Relaxed structures from a DFT study of these cases:
- a 2-atom Fe cluster on bare Si(100), with buckled dimers (p(2×2))
- a single Fe adatom on bare Si(100), with buckled dimers (p(2×2))
- a 3-atom Fe cluster on bare Si(100), with buckled dimers (p(2×2))
- a 4-atom Fe cluster on bare Si(100), with buckled dimers (p(2×2))
- a 5-atom Fe cluster on bare Si(100), with buckled dimers (p(2×2))
- a 6-atom Fe cluster on bare Si(100), with buckled dimers (p(2×2))

They can include metastable forms and reference structures, such as a clean host or a free molecule. Learned potentials proposed many of the starting structures, and made any amorphous part.

A slab (Fe6H16Si56, net moment 18 μB), relaxed in r2SCAN+rVV10 with the first 32 atoms held:
78
Lattice="10.8715 0 0 0 10.8715 0 0 0 27.7" pbc="T T F"
H 0.814 0.798 2.007
H 6.227 0.815 2
H 1.92 1.904 2.007
H 7.338 1.927 2
H 3.515 3.532 2.007
H 8.969 3.509 2
H 4.622 4.638 2.007
H 10.08 4.621 2
H 6.25 6.233 2.007
H 0.791 6.251 2
H 7.356 7.34 2.007
H 1.903 7.362 2
H 3.533 8.945 2
H 8.951 8.968 2.007
H 4.644 10.056 2
H 10.057 10.074 2.007
Si 0 0 2.928
Si 5.436 0 2.928
Si 2.718 2.718 2.928
Si 8.154 2.718 2.928
Si 0 5.436 2.928
Si 5.436 5.436 2.928
Si 2.718 8.154 2.928
Si 8.154 8.154 2.928
Si 4.077 1.359 4.287
Si 9.513 1.359 4.287
Si 1.359 4.077 4.287
Si 6.795 4.077 4.287
Si 4.077 6.795 4.287
Si 9.513 6.795 4.287
Si 1.359 9.513 4.287
Si 6.795 9.513 4.287
Si 2.707 0.016 5.648
Si 8.144 0.012 5.632
Si 5.451 2.7 5.625
Si 2.701 5.449 5.647
Si 0.01 8.138 5.641
Si 10.831 2.764 5.667
Si 8.193 5.404 5.665
Si 5.452 8.136 5.651
Si 4.086 4.067 6.925
Si 9.517 9.521 6.936
Si 1.331 1.397 6.961
Si 6.818 1.381 7.02
Si 6.83 6.762 6.977
Si 4.056 9.487 6.997
Si 1.317 6.766 7.055
Si 9.517 4.097 7.153
Si 10.84 0.032 8.274
Si 2.676 2.79 8.274
Si 5.47 5.367 8.275
Si 8.227 8.117 8.285
Si 5.445 10.853 8.34
Si 2.702 8.144 8.38
Si 8.114 2.702 8.511
Si 0.02 5.479 8.579
Si 3.97 1.383 9.633
Si 4.045 6.627 9.625
Si 6.832 9.386 9.688
Si 1.199 9.5 9.686
Si 9.453 1.216 9.778
Si 6.624 4.001 9.836
Si 1.524 4.123 9.844
Si 9.544 6.977 9.88
Fe 3.708 9.498 10.549
Fe 6.125 0.604 10.795
Si 0.405 2.279 10.811
Si 7.666 5.878 10.82
Si 2.01 0.601 10.91
Si 5.952 7.457 10.882
Si 4.895 2.987 11.216
Si 3.25 5.04 11.245
Si 8.442 10.404 11.173
Si 10.446 8.732 11.293
Fe 3.819 7.441 11.903
Fe 4.095 0.647 12.001
Fe 5.594 9.486 12.026
Fe 1.913 9.398 12.054

A slab (Fe6H16Si56, net moment 18 μB), relaxed in r2SCAN+rVV10 with the first 32 atoms held:
78
Lattice="10.8715 0 0 0 10.8715 0 0 0 27.7" pbc="T T F"
H 0.814 0.798 2.007
H 6.227 0.815 2
H 1.92 1.904 2.007
H 7.338 1.927 2
H 3.515 3.532 2.007
H 8.969 3.509 2
H 4.622 4.638 2.007
H 10.08 4.621 2
H 6.25 6.233 2.007
H 0.791 6.251 2
H 7.356 7.34 2.007
H 1.903 7.362 2
H 3.533 8.945 2
H 8.951 8.968 2.007
H 4.644 10.056 2
H 10.057 10.074 2.007
Si 0 0 2.928
Si 5.436 0 2.928
Si 2.718 2.718 2.928
Si 8.154 2.718 2.928
Si 0 5.436 2.928
Si 5.436 5.436 2.928
Si 2.718 8.154 2.928
Si 8.154 8.154 2.928
Si 4.077 1.359 4.287
Si 9.513 1.359 4.287
Si 1.359 4.077 4.287
Si 6.795 4.077 4.287
Si 4.077 6.795 4.287
Si 9.513 6.795 4.287
Si 1.359 9.513 4.287
Si 6.795 9.513 4.287
Si 8.104 0.04 5.641
Si 10.847 2.743 5.631
Si 2.739 5.424 5.634
Si 5.42 8.177 5.646
Si 10.868 8.154 5.64
Si 2.747 10.851 5.647
Si 5.483 2.676 5.674
Si 8.162 5.414 5.656
Si 1.38 1.393 6.903
Si 6.789 6.799 6.943
Si 9.459 9.53 6.915
Si 4.115 4.063 6.957
Si 1.373 6.781 6.989
Si 9.444 3.998 7.075
Si 4.128 9.546 7.082
Si 6.809 1.339 7.158
Si 10.727 0.159 8.154
Si 2.801 2.651 8.265
Si 0.035 5.362 8.308
Si 5.465 5.43 8.286
Si 8.124 8.18 8.275
Si 2.675 8.195 8.37
Si 8.145 2.701 8.619
Si 5.476 10.831 8.592
Si 1.167 9.708 9.467
Si 9.489 6.813 9.586
Si 1.365 3.849 9.655
Si 4.088 6.755 9.686
Si 4.024 1.386 9.824
Si 6.715 4.18 9.842
Si 9.656 1.316 9.907
Si 6.84 9.318 9.901
Fe 1.127 6.324 10.335
Si 3.341 4.734 10.848
Si 8.815 10.194 10.943
Si 2.275 0.295 11.02
Si 10.602 8.497 11.03
Fe 2.457 8.574 10.989
Si 7.735 5.931 11.091
Si 5.032 3.096 11.162
Si 5.832 7.574 11.236
Si 0.586 2.207 11.261
Fe 10.025 6.173 11.833
Fe 1.235 4.641 12.013
Fe 3.653 6.755 12.037
Fe 1.228 7.205 12.565

A slab (Fe6H16Si56, net moment 16 μB), relaxed in r2SCAN+rVV10 with the first 32 atoms held:
78
Lattice="10.8715 0 0 0 10.8715 0 0 0 27.7" pbc="T T F"
H 0.814 0.798 2.007
H 6.227 0.815 2
H 1.92 1.904 2.007
H 7.338 1.927 2
H 3.515 3.532 2.007
H 8.969 3.509 2
H 4.622 4.638 2.007
H 10.08 4.621 2
H 6.25 6.233 2.007
H 0.791 6.251 2
H 7.356 7.34 2.007
H 1.903 7.362 2
H 3.533 8.945 2
H 8.951 8.968 2.007
H 4.644 10.056 2
H 10.057 10.074 2.007
Si 0 0 2.928
Si 5.436 0 2.928
Si 2.718 2.718 2.928
Si 8.154 2.718 2.928
Si 0 5.436 2.928
Si 5.436 5.436 2.928
Si 2.718 8.154 2.928
Si 8.154 8.154 2.928
Si 4.077 1.359 4.287
Si 9.513 1.359 4.287
Si 1.359 4.077 4.287
Si 6.795 4.077 4.287
Si 4.077 6.795 4.287
Si 9.513 6.795 4.287
Si 1.359 9.513 4.287
Si 6.795 9.513 4.287
Si 10.87 2.743 5.63
Si 2.704 5.424 5.646
Si 8.152 5.454 5.64
Si 8.14 10.863 5.631
Si 5.421 2.722 5.655
Si 0.029 8.121 5.652
Si 5.433 8.176 5.651
Si 2.748 10.849 5.66
Si 1.364 1.37 6.94
Si 9.515 9.498 6.943
Si 6.743 1.307 7.009
Si 4.06 4.091 7.008
Si 9.556 4.144 7.005
Si 6.78 6.803 6.982
Si 1.366 6.751 7.058
Si 4.119 9.519 7.085
Si 10.836 0.044 8.238
Si 8.16 2.714 8.202
Si 2.684 2.705 8.32
Si 5.429 5.455 8.334
Si 8.157 8.165 8.297
Si 2.758 8.097 8.39
Si 5.432 0.037 8.534
Si 10.857 5.462 8.524
Si 6.665 3.901 9.548
Si 1.314 9.48 9.543
Si 9.454 1.296 9.627
Si 3.985 1.449 9.816
Si 1.331 3.954 9.802
Si 9.411 6.882 9.81
Si 6.946 9.543 9.775
Fe 8.893 3.476 10.416
Si 3.253 5.042 10.63
Fe 5.352 5.6 10.592
Si 3.402 7.442 10.636
Si 5.749 7.704 10.619
Fe 0.086 0.028 10.995
Si 7.697 5.672 10.965
Si 2.42 0.175 11.069
Si 5.032 3.139 11.137
Si 10.521 8.541 11.12
Si 0.179 2.388 11.195
Si 8.575 10.517 11.215
Fe 1.842 8.938 11.824
Fe 7.139 3.638 11.956
Fe 8.868 1.813 12.066

A slab (Fe6H16Si56, net moment 8 μB), relaxed in r2SCAN+rVV10 with the first 32 atoms held:
78
Lattice="10.8715 0 0 0 10.8715 0 0 0 27.7" pbc="T T F"
H 0.814 0.798 2.007
H 6.227 0.815 2
H 1.92 1.904 2.007
H 7.338 1.927 2
H 3.515 3.532 2.007
H 8.969 3.509 2
H 4.622 4.638 2.007
H 10.08 4.621 2
H 6.25 6.233 2.007
H 0.791 6.251 2
H 7.356 7.34 2.007
H 1.903 7.362 2
H 3.533 8.945 2
H 8.951 8.968 2.007
H 4.644 10.056 2
H 10.057 10.074 2.007
Si 0 0 2.928
Si 5.436 0 2.928
Si 2.718 2.718 2.928
Si 8.154 2.718 2.928
Si 0 5.436 2.928
Si 5.436 5.436 2.928
Si 2.718 8.154 2.928
Si 8.154 8.154 2.928
Si 4.077 1.359 4.287
Si 9.513 1.359 4.287
Si 1.359 4.077 4.287
Si 6.795 4.077 4.287
Si 4.077 6.795 4.287
Si 9.513 6.795 4.287
Si 1.359 9.513 4.287
Si 6.795 9.513 4.287
Si 2.704 0.001 5.644
Si 8.171 0.009 5.632
Si 5.442 2.731 5.637
Si 8.159 5.415 5.644
Si 5.419 8.146 5.631
Si 10.851 2.729 5.652
Si 2.709 5.453 5.651
Si 0.022 8.138 5.656
Si 1.339 1.364 6.988
Si 6.886 1.446 6.984
Si 4.062 4.082 6.977
Si 6.777 6.772 6.955
Si 4.031 9.469 7.003
Si 9.523 9.509 6.971
Si 9.481 4.053 7.062
Si 1.393 6.816 7.082
Si 5.476 0.024 8.163
Si 10.859 -0.001 8.317
Si 2.667 2.764 8.31
Si 5.43 5.423 8.303
Si 8.17 8.109 8.258
Si -0.001 5.42 8.38
Si 2.716 8.176 8.541
Si 8.166 2.733 8.554
Si 4.001 1.142 9.536
Si 6.654 9.396 9.549
Si 9.434 6.699 9.692
Si 9.621 1.29 9.833
Si 1.117 3.991 9.842
Si 6.722 4.191 9.819
Si 4.165 6.72 9.798
Si 1.258 9.599 9.826
Fe 6.266 0.782 10.491
Fe 2.834 2.707 10.655
Fe 4.34 9.764 10.718
Si 3.008 4.952 10.875
Fe 8.159 8.185 10.897
Si 5.071 2.925 10.98
Si 10.403 8.521 11.044
Si 8.394 10.481 11.023
Si 2.28 0.419 11.179
Si 7.794 5.802 11.233
Si 5.844 7.698 11.189
Si 0.411 2.235 11.306
Fe 4.468 0.845 12.015
Fe 6.286 9.88 12.033

A slab (Fe6H16Si56, net moment 14 μB), relaxed in r2SCAN+rVV10 with the first 32 atoms held:
78
Lattice="10.8715 0 0 0 10.8715 0 0 0 27.7" pbc="T T F"
H 0.814 0.798 2.007
H 6.227 0.815 2
H 1.92 1.904 2.007
H 7.338 1.927 2
H 3.515 3.532 2.007
H 8.969 3.509 2
H 4.622 4.638 2.007
H 10.08 4.621 2
H 6.25 6.233 2.007
H 0.791 6.251 2
H 7.356 7.34 2.007
H 1.903 7.362 2
H 3.533 8.945 2
H 8.951 8.968 2.007
H 4.644 10.056 2
H 10.057 10.074 2.007
Si 0 0 2.928
Si 5.436 0 2.928
Si 2.718 2.718 2.928
Si 8.154 2.718 2.928
Si 0 5.436 2.928
Si 5.436 5.436 2.928
Si 2.718 8.154 2.928
Si 8.154 8.154 2.928
Si 4.077 1.359 4.287
Si 9.513 1.359 4.287
Si 1.359 4.077 4.287
Si 6.795 4.077 4.287
Si 4.077 6.795 4.287
Si 9.513 6.795 4.287
Si 1.359 9.513 4.287
Si 6.795 9.513 4.287
Si 8.156 0.019 5.643
Si 5.452 2.72 5.628
Si 10.847 2.736 5.647
Si 5.427 8.149 5.606
Si 2.698 10.852 5.628
Si 8.178 5.407 5.666
Si 2.69 5.463 5.65
Si 0.049 8.138 5.689
Si 1.329 1.345 6.936
Si 4.109 4.12 6.916
Si 6.787 6.811 6.926
Si 6.83 1.404 7.036
Si 3.965 9.371 6.971
Si 9.549 9.54 6.95
Si 9.527 4.051 7.116
Si 1.329 6.742 7.136
Si 5.323 10.831 8.121
Si 2.719 2.762 8.17
Si 8.291 8.026 8.214
Si 5.44 5.468 8.264
Si 2.727 8.049 8.546
Si 0.107 0.19 8.573
Si 8.101 2.789 8.564
Si 10.861 5.386 8.58
Fe 8.847 10.263 9.026
Si 4.028 1.398 9.528
Si 6.844 9.254 9.633
Si 1.466 3.927 9.77
Si 6.789 4.321 9.767
Si 4.166 6.637 9.827
Si 1.457 9.584 9.825
Si 9.353 6.738 9.853
Fe 6.525 0.676 9.972
Si 9.152 1.366 10.178
Fe 4.528 9.817 10.298
Si 0.59 1.836 10.404
Si 10.145 8.887 10.459
Si 5.237 3.017 10.952
Si 3.382 4.68 10.953
Si 2.454 0.419 11.15
Si 5.905 7.624 11.13
Si 7.679 5.88 11.339
Si 8.458 10.264 11.378
Fe 4.69 0.914 11.821
Fe 6.211 9.849 12.01
Fe 7.007 1.289 12.12

A slab (Fe6H16Si56, net moment 2 μB), relaxed in r2SCAN+rVV10 with the first 32 atoms held:
78
Lattice="10.8715 0 0 0 10.8715 0 0 0 27.7" pbc="T T F"
H 0.814 0.798 2.007
H 6.227 0.815 2
H 1.92 1.904 2.007
H 7.338 1.927 2
H 3.515 3.532 2.007
H 8.969 3.509 2
H 4.622 4.638 2.007
H 10.08 4.621 2
H 6.25 6.233 2.007
H 0.791 6.251 2
H 7.356 7.34 2.007
H 1.903 7.362 2
H 3.533 8.945 2
H 8.951 8.968 2.007
H 4.644 10.056 2
H 10.057 10.074 2.007
Si 0 0 2.928
Si 5.436 0 2.928
Si 2.718 2.718 2.928
Si 8.154 2.718 2.928
Si 0 5.436 2.928
Si 5.436 5.436 2.928
Si 2.718 8.154 2.928
Si 8.154 8.154 2.928
Si 4.077 1.359 4.287
Si 9.513 1.359 4.287
Si 1.359 4.077 4.287
Si 6.795 4.077 4.287
Si 4.077 6.795 4.287
Si 9.513 6.795 4.287
Si 1.359 9.513 4.287
Si 6.795 9.513 4.287
Si 0.005 2.739 5.627
Si 5.413 2.729 5.648
Si 2.702 5.429 5.645
Si 8.151 5.453 5.634
Si 8.139 10.864 5.632
Si 0.026 8.125 5.653
Si 5.434 8.174 5.65
Si 2.748 10.845 5.655
Si 1.373 1.368 6.939
Si 6.722 1.305 6.996
Si 4.065 4.106 7.009
Si 9.557 4.139 6.993
Si 6.781 6.797 6.981
Si 9.521 9.507 6.952
Si 1.36 6.75 7.065
Si 4.112 9.51 7.086
Si 10.865 0.037 8.25
Si 8.164 2.693 8.169
Si 2.69 2.716 8.309
Si 8.155 8.165 8.286
Si 5.438 5.457 8.354
Si 2.769 8.077 8.4
Si 5.409 0.042 8.525
Si 10.841 5.462 8.525
Si 6.711 3.907 9.539
Si 1.33 9.477 9.546
Si 9.404 1.277 9.581
Si 6.916 9.529 9.747
Si 3.971 1.463 9.823
Si 1.334 3.955 9.79
Si 9.395 6.891 9.818
Fe 8.923 3.506 10.363
Si 3.228 5.07 10.64
Fe 5.343 5.587 10.648
Si 5.7 7.699 10.56
Si 3.342 7.474 10.681
Fe 0.042 0.03 10.975
Si 7.713 5.679 11.017
Si 2.374 0.236 11.082
Si 5.071 3.137 11.127
Si 10.508 8.551 11.122
Si 0.174 2.382 11.173
Si 8.537 10.53 11.179
Fe 1.809 8.995 11.814
Fe 8.869 1.854 11.977
Fe 7.175 3.634 11.976

A slab (Fe6H16Si56, net moment 18 μB), relaxed in r2SCAN+rVV10 with the first 32 atoms held:
78
Lattice="10.8715 0 0 0 10.8715 0 0 0 27.7" pbc="T T F"
H 0.814 0.798 2.007
H 6.227 0.815 2
H 1.92 1.904 2.007
H 7.338 1.927 2
H 3.515 3.532 2.007
H 8.969 3.509 2
H 4.622 4.638 2.007
H 10.08 4.621 2
H 6.25 6.233 2.007
H 0.791 6.251 2
H 7.356 7.34 2.007
H 1.903 7.362 2
H 3.533 8.945 2
H 8.951 8.968 2.007
H 4.644 10.056 2
H 10.057 10.074 2.007
Si 0 0 2.928
Si 5.436 0 2.928
Si 2.718 2.718 2.928
Si 8.154 2.718 2.928
Si 0 5.436 2.928
Si 5.436 5.436 2.928
Si 2.718 8.154 2.928
Si 8.154 8.154 2.928
Si 4.077 1.359 4.287
Si 9.513 1.359 4.287
Si 1.359 4.077 4.287
Si 6.795 4.077 4.287
Si 4.077 6.795 4.287
Si 9.513 6.795 4.287
Si 1.359 9.513 4.287
Si 6.795 9.513 4.287
Si 2.705 0.018 5.648
Si 8.142 0.009 5.625
Si 5.45 2.7 5.624
Si 2.705 5.445 5.64
Si 0.01 8.137 5.64
Si 10.835 2.762 5.662
Si 8.192 5.406 5.662
Si 5.452 8.14 5.651
Si 4.088 4.07 6.927
Si 9.505 9.517 6.933
Si 1.329 1.397 6.967
Si 6.817 1.374 7.017
Si 1.321 6.756 7.048
Si 6.83 6.765 6.978
Si 4.06 9.497 6.999
Si 9.525 4.098 7.146
Si 10.824 0.03 8.266
Si 2.683 2.786 8.276
Si 5.468 5.376 8.276
Si 8.216 8.12 8.293
Si 2.7 8.139 8.359
Si 5.442 10.863 8.351
Si 8.124 2.697 8.485
Si 0.03 5.475 8.574
Si 3.967 1.393 9.66
Si 4.046 6.618 9.653
Si 6.824 9.382 9.705
Si 1.179 9.483 9.663
Si 9.438 1.212 9.775
Si 6.636 3.989 9.805
Si 1.534 4.121 9.855
Si 9.554 6.975 9.874
Fe 3.763 9.259 10.453
Si 1.984 0.582 10.847
Fe 6.07 0.592 10.804
Si 0.403 2.272 10.781
Si 7.698 5.841 10.793
Si 5.993 7.409 10.895
Si 4.948 2.962 11.207
Si 8.43 10.413 11.185
Si 3.276 5.005 11.272
Si 10.446 8.731 11.292
Fe 3.878 7.387 11.946
Fe 4.002 0.385 11.986
Fe 1.977 9.389 11.989
Fe 5.631 9.423 12.019

A slab (Fe6H16Si56, net moment 10 μB), relaxed in r2SCAN+rVV10 with the first 32 atoms held:
78
Lattice="10.8715 0 0 0 10.8715 0 0 0 27.7" pbc="T T F"
H 0.814 0.798 2.007
H 6.227 0.815 2
H 1.92 1.904 2.007
H 7.338 1.927 2
H 3.515 3.532 2.007
H 8.969 3.509 2
H 4.622 4.638 2.007
H 10.08 4.621 2
H 6.25 6.233 2.007
H 0.791 6.251 2
H 7.356 7.34 2.007
H 1.903 7.362 2
H 3.533 8.945 2
H 8.951 8.968 2.007
H 4.644 10.056 2
H 10.057 10.074 2.007
Si 0 0 2.928
Si 5.436 0 2.928
Si 2.718 2.718 2.928
Si 8.154 2.718 2.928
Si 0 5.436 2.928
Si 5.436 5.436 2.928
Si 2.718 8.154 2.928
Si 8.154 8.154 2.928
Si 4.077 1.359 4.287
Si 9.513 1.359 4.287
Si 1.359 4.077 4.287
Si 6.795 4.077 4.287
Si 4.077 6.795 4.287
Si 9.513 6.795 4.287
Si 1.359 9.513 4.287
Si 6.795 9.513 4.287
Si 10.867 2.706 5.638
Si 2.739 5.438 5.635
Si 8.134 5.436 5.637
Si 0.007 8.171 5.634
Si 5.415 8.161 5.648
Si 2.719 10.857 5.648
Si 8.142 0.02 5.654
Si 5.459 2.703 5.654
Si 1.36 1.349 6.987
Si 9.46 4.032 6.984
Si 4.09 4.062 6.98
Si 6.776 6.799 6.985
Si 1.451 6.884 6.974
Si 4.042 9.484 7.048
Si 9.502 9.523 6.976
Si 6.822 1.385 7.085
Si 0.025 5.469 8.132
Si 2.765 2.672 8.31
Si 5.425 5.434 8.314
Si 8.106 8.201 8.303
Si 10.868 10.864 8.309
Si 5.415 10.858 8.364
Si 8.168 2.736 8.538
Si 2.729 8.167 8.543
Si 1.149 4.021 9.538
Si 9.443 6.59 9.539
Si 4.022 1.133 9.841
Si 9.609 1.291 9.811
Si 6.732 4.183 9.818
Si 4.184 6.733 9.82
Si 6.567 9.444 9.815
Si 1.296 9.627 9.816
Fe 0.839 6.29 10.511
Fe 2.701 2.831 10.645
Fe 8.262 8.151 10.647
Fe 9.761 4.351 10.718
Si 4.949 3.027 10.871
Si 8.446 10.397 10.882
Si 2.945 5.06 10.989
Si 10.487 8.399 10.983
Si 0.428 2.289 11.178
Si 7.705 5.883 11.196
Si 2.253 0.415 11.276
Si 5.842 7.693 11.278
Fe 0.854 4.475 12.013
Fe 9.896 6.315 12.015

A slab (Fe6H16Si56, net moment 10 μB), relaxed in r2SCAN+rVV10 with the first 32 atoms held:
78
Lattice="10.8715 0 0 0 10.8715 0 0 0 27.7" pbc="T T F"
H 0.814 0.798 2.007
H 6.227 0.815 2
H 1.92 1.904 2.007
H 7.338 1.927 2
H 3.515 3.532 2.007
H 8.969 3.509 2
H 4.622 4.638 2.007
H 10.08 4.621 2
H 6.25 6.233 2.007
H 0.791 6.251 2
H 7.356 7.34 2.007
H 1.903 7.362 2
H 3.533 8.945 2
H 8.951 8.968 2.007
H 4.644 10.056 2
H 10.057 10.074 2.007
Si 0 0 2.928
Si 5.436 0 2.928
Si 2.718 2.718 2.928
Si 8.154 2.718 2.928
Si 0 5.436 2.928
Si 5.436 5.436 2.928
Si 2.718 8.154 2.928
Si 8.154 8.154 2.928
Si 4.077 1.359 4.287
Si 9.513 1.359 4.287
Si 1.359 4.077 4.287
Si 6.795 4.077 4.287
Si 4.077 6.795 4.287
Si 9.513 6.795 4.287
Si 1.359 9.513 4.287
Si 6.795 9.513 4.287
Si 8.172 0 5.637
Si 5.44 2.733 5.636
Si 2.716 5.452 5.648
Si 0.02 8.148 5.648
Si 5.43 8.137 5.636
Si 2.698 10.869 5.635
Si 10.848 2.734 5.654
Si 8.165 5.417 5.655
Si 1.347 1.374 6.976
Si 6.846 1.409 6.981
Si 4.078 4.092 6.987
Si 1.393 6.826 7.048
Si 6.808 6.787 6.981
Si 3.989 9.428 6.978
Si 9.53 9.509 6.987
Si 9.484 4.053 7.084
Si 5.41 10.85 8.136
Si 0.011 0.005 8.31
Si 2.668 2.77 8.305
Si 5.44 5.447 8.316
Si 8.204 8.107 8.31
Si 0.017 5.456 8.362
Si 8.138 2.703 8.536
Si 2.707 8.142 8.544
Si 4.271 1.418 9.538
Si 6.846 9.709 9.537
Si 9.58 1.261 9.812
Si 6.69 4.135 9.817
Si 1.417 4.299 9.819
Si 4.142 6.688 9.823
Si 9.734 6.844 9.835
Si 1.248 9.577 9.817
Fe 4.572 10.013 10.515
Fe 2.725 2.61 10.648
Fe 8.044 8.166 10.648
Fe 6.526 1.098 10.687
Si 0.476 2.419 10.884
Si 7.842 5.918 10.871
Si 2.474 0.383 10.99
Si 5.818 7.917 10.999
Si 4.993 3.155 11.189
Si 8.585 10.437 11.175
Si 3.178 5.022 11.269
Si 10.456 8.616 11.269
Fe 4.568 0.968 12.006
Fe 6.401 10.017 12.007

A slab (Fe6H16Si56, net moment 2 μB), relaxed in r2SCAN+rVV10 with the first 32 atoms held:
78
Lattice="10.8715 0 0 0 10.8715 0 0 0 27.7" pbc="T T F"
H 0.814 0.798 2.007
H 6.227 0.815 2
H 1.92 1.904 2.007
H 7.338 1.927 2
H 3.515 3.532 2.007
H 8.969 3.509 2
H 4.622 4.638 2.007
H 10.08 4.621 2
H 6.25 6.233 2.007
H 0.791 6.251 2
H 7.356 7.34 2.007
H 1.903 7.362 2
H 3.533 8.945 2
H 8.951 8.968 2.007
H 4.644 10.056 2
H 10.057 10.074 2.007
Si 0 0 2.928
Si 5.436 0 2.928
Si 2.718 2.718 2.928
Si 8.154 2.718 2.928
Si 0 5.436 2.928
Si 5.436 5.436 2.928
Si 2.718 8.154 2.928
Si 8.154 8.154 2.928
Si 4.077 1.359 4.287
Si 9.513 1.359 4.287
Si 1.359 4.077 4.287
Si 6.795 4.077 4.287
Si 4.077 6.795 4.287
Si 9.513 6.795 4.287
Si 1.359 9.513 4.287
Si 6.795 9.513 4.287
Si 5.5 2.696 5.552
Si 10.827 2.769 5.646
Si 8.186 5.414 5.644
Si -0.001 8.118 5.603
Si 5.379 8.222 5.605
Si 8.111 0.056 5.672
Si 2.727 5.403 5.702
Si 2.719 10.814 5.731
Si 6.669 6.719 6.788
Si 4.021 3.839 6.936
Si 9.526 9.528 6.872
Si 1.436 1.56 6.991
Si 1.283 6.738 7.035
Fe 4.434 1.289 7.112
Si 9.449 4.077 7.096
Si 6.722 1.333 7.159
Si 4.446 9.689 7.213
Fe 2.526 10.664 8.076
Si 5.413 5.461 8.313
Si 2.264 8.428 8.321
Si 8.16 8.425 8.397
Si 0.234 10.31 8.422
Si 8.084 2.748 8.515
Si 10.822 5.404 8.473
Si 2.971 2.25 8.701
Fe 6.016 7.675 8.717
Fe 4.82 3.438 9.036
Si 4.848 0.434 9.223
Fe 1.021 1.431 9.257
Fe 4.006 9.135 9.46
Si 9.646 1.396 9.643
Si 9.613 7.034 9.682
Si 1.148 3.828 9.789
Si 3.977 6.925 9.775
Si 6.844 4.193 9.951
Si 6.4 9.576 9.957
Si 7.352 6.475 10.191
Si 8.682 10.203 10.152
Si 3.351 4.695 10.253
Si 10.699 8.986 10.411
Si 2.009 10.109 10.409
Si 4.25 1.978 10.911
Si 0.008 2.525 11.34
Si 5.654 7.756 11.302
Si 2.028 1.335 11.389
Si 5.186 3.914 11.64

A slab (Fe6H16Si56, net moment 12 μB), relaxed in r2SCAN+rVV10 with the first 32 atoms held:
78
Lattice="10.8715 0 0 0 10.8715 0 0 0 27.7" pbc="T T F"
H 0.814 0.798 2.007
H 6.227 0.815 2
H 1.92 1.904 2.007
H 7.338 1.927 2
H 3.515 3.532 2.007
H 8.969 3.509 2
H 4.622 4.638 2.007
H 10.08 4.621 2
H 6.25 6.233 2.007
H 0.791 6.251 2
H 7.356 7.34 2.007
H 1.903 7.362 2
H 3.533 8.945 2
H 8.951 8.968 2.007
H 4.644 10.056 2
H 10.057 10.074 2.007
Si 0 0 2.928
Si 5.436 0 2.928
Si 2.718 2.718 2.928
Si 8.154 2.718 2.928
Si 0 5.436 2.928
Si 5.436 5.436 2.928
Si 2.718 8.154 2.928
Si 8.154 8.154 2.928
Si 4.077 1.359 4.287
Si 9.513 1.359 4.287
Si 1.359 4.077 4.287
Si 6.795 4.077 4.287
Si 4.077 6.795 4.287
Si 9.513 6.795 4.287
Si 1.359 9.513 4.287
Si 6.795 9.513 4.287
Si 8.167 5.438 5.611
Si 0.056 8.016 5.579
Si 5.457 8.153 5.6
Si 2.73 0.04 5.684
Si 8.117 0.047 5.668
Si 5.465 2.691 5.654
Si 10.808 2.775 5.657
Si 2.675 5.468 5.658
Si 9.542 9.451 6.821
Si 4.123 4.134 6.898
Si 6.882 6.863 6.903
Si 1.605 1.665 6.981
Fe 1.227 9.38 6.988
Si 4.137 9.4 7.06
Si 6.682 1.347 7.169
Si 9.447 4.262 7.159
Si 1.379 6.772 7.173
Fe 10.48 2.376 7.952
Fe 8.656 0.433 8.113
Si 5.489 5.531 8.133
Si 0.108 0.149 8.176
Fe 2.744 10.764 8.228
Si 8.113 8.169 8.359
Si 5.322 0.019 8.56
Si 8.194 2.739 8.577
Si 10.842 5.494 8.615
Si 2.722 8.171 8.588
Si 3.18 3.248 8.809
Fe 10.198 9.005 8.948
Fe 1.587 1.687 9.327
Si 6.722 4.219 9.644
Si 4.295 6.814 9.686
Si 6.738 9.453 9.773
Si 1.353 9.631 9.926
Si 3.894 1.256 10.045
Si 1.169 3.938 9.988
Si 9.583 6.962 9.982
Si 9.719 1.61 10.109
Si 7.44 6.312 10.447
Si 8.885 10.28 10.38
Si 3.181 4.953 10.631
Si 4.83 3.292 10.727
Si 5.809 7.806 11.269
Si 2.157 0.461 11.387
Si 10.435 8.715 11.376
Si 0.551 2.283 11.572
